With r2SCAN, we obtain for a sheet of SnTiSSe₃ (+3% uniaxial strain along a shortest lattice vector) an electron work function of 6.17 eV. Calculations on a sheet of NbTe2 with r2SCAN yield an electron work function of 5.17 eV. With PBEsol, we obtain for a sheet of Hf₂SSe₂Te (remark: doubtful) an electron work function of 4.98 eV. With PBE, we obtain for a sheet of TiSe₂ an electron work function of 5.38 eV. With r2SCAN, we obtain for a sheet of TiSnTe4 an electron work function of 5.37 eV. Calculations on a sheet of MoHfS₄ (+0.75% biaxial strain in its plane) with revTPSS yield an electron work function of 6.23 eV. Calculations on a sheet of WSO₆ with PBEsol (remark: doubtful) yield an electron work function of 8.52 eV. Calculations on a sheet of Sb₂TaNbS₈ (+1% biaxial strain in its plane) with PBE yield an electron work function of 5.57 eV.